Simulation summary

crystal & space group & case & theory & result \\
\hline
La$_2$LuO$_6$Y & #14 & - & DFT-r2SCAN & lowest optical phonon at the zone centre (negative if imaginary) 72.82 cm⁻¹; mean electronic relative permittivity 4.303; long-wavelength refractive index (mean over directions) 2.074 \\
As$_2$F$_2$O$_6$Ti & #164 & lattice parameters set to HfAs$_2$O$_6$F$_2$ values & SevenNet-0+D3(BJ) (machine-learned potential) & lowest optical phonon at the zone centre (negative if imaginary) -53.98 cm⁻¹ \\
CaH$_6$IrK & #216 & - & DFT-PBEsol & lowest optical phonon at the zone centre (negative if imaginary) 129.4 cm⁻¹; mean electronic relative permittivity 3.844; long-wavelength refractive index (mean over directions) 1.961; birefringence (extraordinary less ordinary index) 0.000 \\
ordered Mg$_{0.5}$Cd$_{0.5}$Se$_{0.5}$S$_{0.5}$ & #25 & -2.25% (001) biaxial strain, out-of-plane dimension fixed & PET-OMAD-S (machine-learned potential) & lowest optical phonon at the zone centre (negative if imaginary) 29.50 cm⁻¹ \\
Ba$_2$MgO$_8$V$_2$ & #166 & - & PET-OMat-S+D3(BJ) (machine-learned potential) & lowest optical phonon at the zone centre (negative if imaginary) -115.0 cm⁻¹ \\
HfSe$_2$ & #29 & - & DFT-PBEsol & lowest optical phonon at the zone centre (negative if imaginary) 51.53 cm⁻¹ \\
ordered MgS$_{0.5}$Se$_{0.5}$ & #141 & at 2 GPa & DFT-HSE06 & lowest optical phonon at the zone centre (negative if imaginary) 99.02 cm⁻¹ \\
Cs4Zn2SnSi & Amm2 & - & DFT-HSE06 & lowest optical phonon at the zone centre (negative if imaginary) 29.40 cm⁻¹ \\